[DD-PBE0] chlorine incorporated in place of oxygen in a low-density amorphous InGaZnO4 network (mass density 5.24 g/cm³), 3-fold O site, pre-defect distances 1.84/1.84 Å to Ga and 2.04 Å to Zn (remark: a learned potential made the glass; not checked against measurements; one site in one model): transition level below conduction band (+1/-1) = -0.25 eV